DFT results

r²SCAN run on CuHZr in P4/nmm finished: ρ = 7.07 g/cm3, E_hull (compound itself excluded from the hull) = 48 meV per atom, atomisation energy per atom = 4.33 eV/atom, N(E_F) = 0.30 per eV per atom
r²SCAN run on NPt₂Re₂ in P6₃/mmc finished: ρ = 19.89 g/cm3, E_hull (compound itself excluded from the hull) = 228 meV per atom, atomisation energy per atom = 6.19 eV/atom, N(E_F) = 0.67 per eV per atom
r²SCAN run on Fe₅Pd₇ in C2/m finished: ρ = 10.13 g/cm3, E_hull (compound itself excluded from the hull) = 35 meV per atom, atomisation energy per atom = 4.44 eV/atom, N(E_F) = 0.63 per eV per atom
r2SCAN+rVV10 run on As₂InLa in P3m1 finished: ρ = 5.70 g/cm3, E_hull (compound itself excluded from the hull) = 208 meV per atom, atomisation energy per atom = 4.14 eV/atom
r²SCAN run on O₆ScTa₂ in P321 finished: ρ = 8.05 g/cm3, E_hull (compound itself excluded from the hull) = 101 meV per atom, atomisation energy per atom = 7.29 eV/atom, N(E_F) = 0.33 per eV per atom
r²SCAN run on Al₂CoCu in P4/mmm finished: ρ = 6.03 g/cm3, E_hull (compound itself excluded from the hull) = -9 meV per atom, atomisation energy per atom = 4.35 eV/atom, N(E_F) = 0.24 per eV per atom
r²SCAN run on Mn₂Ni₈ScTa in P4̄m2 finished: ρ = 9.00 g/cm3, E_hull (compound itself excluded from the hull) = 33 meV per atom, atomisation energy per atom = 4.94 eV/atom, N(E_F) = 0.69 per eV per atom
r2SCAN+rVV10 run on SnO2 in Pbcn finished: ρ = 7.00 g/cm3, E_hull (compound itself excluded from the hull) = 10 meV per atom, atomisation energy per atom = 5.00 eV/atom [experiment: SnO2 (P42/mnm): density = 6.99 g/cm³, cohesive energy = 1381.1 kJ/mol (enthalpy of atomisation at 298.15 K)]
r²SCAN run on Lu₅NbSc₂Sn₁₆ in P1̄ finished: ρ = 8.48 g/cm3, E_hull (compound itself excluded from the hull) = 28 meV per atom, atomisation energy per atom = 4.10 eV/atom, N(E_F) = 0.37 per eV per atom
r2SCANh run on Be₇Cu₁₅NaSi₈Te₃₂Zn in P1 finished: ρ = 5.49 g/cm3, E_hull (compound itself excluded from the hull) = 34 meV per atom
r2SCAN+rVV10 run on H₅Li₄Rh in I4/m finished: ρ = 2.87 g/cm3, atomisation energy per atom = 2.85 eV/atom, N(E_F) = 0.143 per eV per atom [experiment: H5Li4Rh (orthorhombic, Cmcm): density = 2.895 g/cm³ (single crystal, X-ray density from unit cell, single-crystal X-ray diffraction)]
r²SCAN run on CuGa₈Li₇Te₁₆ in P4̄ finished: ρ = 4.76 g/cm3, E_hull (compound itself excluded from the hull) = 5 meV per atom, atomisation energy per atom = 3.00 eV/atom